r2SCAN, from the Fermi surface predicts that Ti2Mn (I4/mmm) has a ⟨ħω_p⟩ of 3.59 eV.
DD-r2SCANH with spin-orbit coupling gives Sc6MoO12 (R-3) a calculated bandgap energy of 4.33 eV.
phonons alone in r2SCAN, at 300 K predicts that B2 ZrZn has an electronic mean free path ℓ at room temperature from r²SCAN, with any spin–orbit coupling correction included of 20.4 nm and a r2SCAN electron-phonon resistivity at room temperature, SOC-corrected where applicable of 28.20 μΩ cm.
r2SCAN meta-GGA gives the (100) surface of CuGaSiSe4 (I-4) a γ_surf of 0.44 J m-2.
r2SCAN meta-GGA gives Ac3S4 (Cmmm) a calculated bandgap energy of 0.00 eV.
strained cells' stresses (r2SCAN+rVV10) gives chalcopyrite zinc tin arsenide a longitudinal modulus used as AMSET input of 113 GPa.
HSE06 with independent particles predicts that double perovskite Cs2NaMoCl6 has a constringence from HSE06 hybrid-functional bands of 35.0, an electronic dielectric constant ε∞ (HSE06, IPA) of 2.99 and an optical absorption coefficient at 193 nm (HSE06 bands) of 42.69 per μm.
r2SCAN meta-GGA predicts that ZrPd6Zn (P4/mmm) has a ΔHf of -0.62 eV atom⁻¹.
rev-vdW-DF2 predicts that Ba3ZnGa (Cmcm) has a ΔHf of -0.29 eV atom⁻¹.
r2SCAN meta-GGA gives Ti3ZnN (P4/mbm) a volume of 13.6 Å³/atom.
DFT (PBEsol) predicts that Sc6As5Te (C2/m) has a ΔHf of -1.41 eV atom⁻¹.
r2SCAN meta-GGA gives a (112)-oriented surface of NdCd12 (I4/mmm) a γ_surf of 0.72 J m-2.